Computed values

La2Ir4GaGe3 (P-4m2, tetragonal), constrained to the La2Ir4GaSi3 lattice
functional: HSE06
density of states N(E) averaged over approximately EF ± 0.2 eV: 0.487 states/eV per atom

TaNiGe (P-62m)
functional: LDA
density of states N(E) averaged over approximately EF ± 0.2 eV: 0.736 states/eV per atom
total energy with respect to the Pnma structure: 84.87 meV per atom